Compound; Symmetry; Case; Theory; Remark; Result; lab value
C6 Ge1 Si5; P3m1; neutral missing carbon atom (site 1 of 6), 48-site supercell; B3LYP; doubtful; "computed max. energy gap near EF 1.193 eV; computed HOMO-LUMO gap 0.686 eV"; -
B1 C1 Sc1; P63/mmc; (11-20)-oriented surface, 5.8 Å thick layer; LDA; -; density of states N(E) averaged over approximately EF ± 0.2 eV 0.443 states/eV per atom; -
Mo2Co2Ni; I4/mmm; (110) surface, 5.5 Å film; LDA; -; magnetic moment per atom 0.56 Bohr magnetons per atom; -
L21 MnNi2Ge; -; (1 1 0)-oriented surface, 4.0 Å thick layer; LDA; -; "density of states N(E) averaged over approximately EF ± 0.2 eV 0.662 states/eV per atom; near-EF spin polarization -5.74 %; maximum spin magnetic moment on a single atom 4.175 Bohr magnetons"; -
Al5 Co1; P2/m; neutral aluminum-on-cobalt antisite, 36-atom host supercell, Al-rich regime; PBEsol; -; energy of formation 0.10 eV; -
Co1 Ni3 Si8; Cmmm; neutral missing silicon atom (next to 4 Ni), 24 atoms per supercell, pure elements as reference; r²SCAN; -; energy of formation 1.40 eV; -
L11 PtAg; R-3m; (11-20)-oriented surface, 5.6 Å thick layer; PBEsol; -; electron work function 4.87 eV; -
Ga4TeSeS2; -; sheet; r²SCAN; doubtful; electron affinity 3.55 eV; -
In1 N2 Y1; P4/mmm; (1 1 0)-oriented surface, 7.2 Å thick layer; PET-OMat-S (machine-learned potential); -; E_surf 0.79 J m⁻²; -
Ag1 P2 S6 Sc1; P-31c; calcium substitutional on scandium, substituted fraction x = 1/4; PBE+D3(BJ); -; substitutional energy 1.09 eV; -
ordered In0.125Ga0.125Al0.75As; Imm2; -; r²SCAN; -; ΔEf -0.57 eV per atom; -
alpha-SnO; P4/nmm; two-dimensional (2D) nanosheet, thickness of 4 layers; PBE+D3; -; electron affinity 3.94 eV; SnO (P4/nmm): electron affinity = 3.8 eV (printed film about 4 nm thick, UPS)
Cu2 Ni1 Pt1; C2/m; (0 1 0)-oriented surface, 7.9 Å thick layer; optB88-vdW; -; computed energy gap 0.00 eV; -
Cu1 O2 Sn1; P4/nmm; -; r²SCAN; -; density of states N(E) averaged over approximately EF ± 0.4 eV 0.281 states/eV per atom; -
δ′-Ti2N; I41/amd; neutral Ti interstitial, 30-atom cell, N-rich; r²SCAN; -; energy of formation 6.51 eV; -
ScInN2; C2/m; -; r²SCAN; -; ΔEf -1.04 eV per atom; -
Pd1 Pt1 S2 Se2; Pc; two-dimensional (2D) nanosheet, thickness of 2 layers; LDA; -; ionization potential (IP) 5.30 eV; -
ordered Al0.5Ga0.5Cl3; C2; -; PBE+D3(BJ); -; computed energy gap 3.72 eV; -
Nb1 Se2; P63/mmc; neutral missing selenium atom (site 2 of 2), 36-atom host supercell, Nb-rich regime; MACE-MPA-0 (machine-learned potential); doubtful: it includes the strain energy of another functional's geometry; energy of formation 1.47 eV; -
ordered Hf0.5Zr0.5GeO4; C2; neutral interstitial fluorine, 24-site supercell; PBE; -; "net spin magnetization integrated over the cell 1 Bohr magnetons; maximum spin magnetic moment on a single atom 0.296 Bohr magnetons"; -
monoclinic AlNbO4; -; nitrogen substitutional on oxygen (site 2 of 4), substituted fraction x = 1/32; PBE; -; "computed max. energy gap near EF 2.137 eV; computed HOMO-LUMO gap 0.778 eV"; -
Hf1 O4 Si1; P-421m; (1 0 0)-oriented surface, 6.7 Å thick layer; PBEsol; -; ionization potential (IP) 7.86 eV; -
Au1 Sb2; Pa-3; (0 0 1)-oriented surface, 10.2 Å thick layer; PBEsol; -; computed energy gap 0.00 eV; bulk Au1 Sb2 (Pa-3): band gap = 0 eV (a metal, no gap)
Nb1 O5 Ta1; P2/m; -; r2SCANh; -; "computed max. energy gap near EF 3.916 eV; computed HOMO-LUMO gap 3.916 eV"; -